Simulation summary

1. cubic Al3 Sc1 (space group #221), Pd solute atom at an Al lattice site, coherent TB on (111),, twinned by reflection, its bulk site taken as zero: r2SCAN (VASP) (remark: not checked against measurements) E_seg (0.0 Å from the fault midplane, coordinated by 8 Al + 4 Sc) -0.129 eV, E_seg (2.3 Å from the fault midplane, coordinated by 8 Al + 4 Sc) 0.090 eV, E_seg (4.7 Å from the fault midplane, coordinated by 8 Al + 4 Sc) 0.000 eV
2. cubic Cu (space group #225), foreign Co atom on the (111) crystal face, unreconstructed Cu(557), A steps ({100} microfacets), 12.4 Å wide terraces, 1 Co atom per 7.6 Å of step edge, with respect to Co replacing a first-layer Cu atom in the middle of the terrace: GGA-PBEsol (remark: not checked against measurements) E_site (solute replacing Cu at the step edge) 0.24 eV, site energy of the solute embedded in the lower terrace in place of a top-layer copper atom at the step foot -0.06 eV, E_site (solute adatom attached to the step, μ_Cu = E_bulk per atom) 0.68 eV, E_site (solute adatom on the terrace, μ_Cu = E_bulk per atom) 1.55 eV